Simulation summary

Ba2Ac2O4IBr (Amm2) / r2SCAN / mean bond length at the Br site for 22-fold coordination 4.128 Å